Q: What does r²SCAN give for FeCo4Ni4 in I4/mmm?
A: The elastic constant C11 is 384 GPa, the elastic constant C12 is 91.9 GPa, the elastic constant C13 is 183 GPa, the elastic constant C33 is 266 GPa, the elastic constant C44 is 138 GPa and the elastic constant C66 is 31.8 GPa.

Task: estimate the r2SCAN+rVV10 result for C13H14Cl2N2Zn in P21/m.
Answer: elastic constant C46 -0.9 GPa

Task: estimate the r2SCAN+U result for Pb3Fe2(PO4)4 in P21/c.
Answer: elastic constant C46 -0.5 GPa

Q: What does r2SCAN+U give for Sr3CaMn2FeO10 in I4mm?
A: The elastic constant C11 is 294 GPa, the elastic constant C12 is 75.7 GPa, the elastic constant C13 is 99.5 GPa, the elastic constant C33 is 259 GPa, the elastic constant C44 is 91.7 GPa and the elastic constant C66 is 109 GPa.

Q: What does r2SCAN+rVV10 give for KZnAs in P-6m2?
A: The elastic constant C11 is 115 GPa, the elastic constant C12 is 34.1 GPa, the elastic constant C13 is 7.8 GPa, the elastic constant C33 is 50.0 GPa and the elastic constant C44 is 15.1 GPa.

Q: What does r2SCAN+rVV10 give for BaBi2S4 in Cc?
A: The elastic constant C46 is -0.8 GPa.

Task: estimate the r²SCAN result for Mg2TaNi3Sb3 in Cc.
Answer: elastic constant C44 71.8 GPa, elastic constant C55 71.8 GPa, elastic constant C66 72.4 GPa, elastic constant C15 -0.4 GPa, elastic constant C25 0.0 GPa and elastic constant C35 -0.6 GPa

Q: What does r²SCAN give for MgCd3(SeO3)4 in P-1?
A: The elastic constant C45 is 4.8 GPa, the elastic constant C46 is -0.4 GPa and the elastic constant C56 is -3.0 GPa.

Task: estimate the r²SCAN result for Zr3NiIr2In2Al in Amm2.
Answer: elastic constant C44 73.5 GPa, elastic constant C55 98.0 GPa and elastic constant C66 89.8 GPa

Task: estimate the r²SCAN result for ZrV2Al4 in I4/mmm.
Answer: elastic constant C11 234 GPa, elastic constant C12 97.5 GPa, elastic constant C13 45.9 GPa, elastic constant C33 250 GPa, elastic constant C44 98.8 GPa and elastic constant C66 132 GPa

Task: estimate the r²SCAN result for Y2Ni3ZnGe4 in P-4m2.
Answer: elastic constant C11 204 GPa, elastic constant C12 57.0 GPa, elastic constant C13 99.4 GPa, elastic constant C33 183 GPa, elastic constant C44 64.2 GPa and elastic constant C66 47.9 GPa

Q: What does r2SCAN+rVV10 give for P2O3 in P21?
A: The elastic constant C11 is 78.3 GPa, the elastic constant C12 is 17.5 GPa, the elastic constant C13 is 19.5 GPa, the elastic constant C22 is 94.1 GPa, the elastic constant C23 is 7.2 GPa and the elastic constant C33 is 20.4 GPa.